DFT results

Compound	Symmetry	Case	Theory	Remark	Result
B2 AlRu	-	cobalt at the aluminum position (Co_Al)	DFT (PBEsol)	not checked against measurements	hydrostatic strain-induced shift in formation energy at ΔV/V = -1.5% -47 meV; hydrostatic strain-induced shift in formation energy at ΔV/V = +1.5% 46 meV; change in defect formation energy at -2% biaxial strain in the (001) plane -77 meV; change in defect formation energy at +2% biaxial strain in the (001) plane 58 meV; formation energy change ΔE_form (uniaxial stress ∥ [100], -1% strain) -12 meV; formation energy change ΔE_form (uniaxial stress ∥ [100], +1% strain) 10 meV
Ni	Fm-3m	Au on Ni's site	RPBE	this method missed its lab check	hydrostatic strain-induced shift in formation energy at ΔV/V = -1.5% 135 meV; hydrostatic strain-induced shift in formation energy at ΔV/V = +1.5% -128 meV; change in defect formation energy at -2% biaxial strain in the (111) plane 268 meV; change in defect formation energy at +2% biaxial strain in the (111) plane -235 meV; formation energy change ΔE_form (uniaxial stress ∥ [100], -1% strain) 26 meV; formation energy change ΔE_form (uniaxial stress ∥ [100], +1% strain) -25 meV